Computed values

Mo3Se2S2Te2 (Cm), at 3 GPa by r²SCAN+rVV10 => harmonic mean of the directional hole effective masses 0.854 mₑ
Cd3Zn3S2Se4 (Pm), -0.8% biaxial strain in the (001) plane by r²SCAN => harmonic mean of the directional hole effective masses 0.346 mₑ, E_strain 1.200 meV/atom, avg. in-plane stress (+ = tension) -0.863 GPa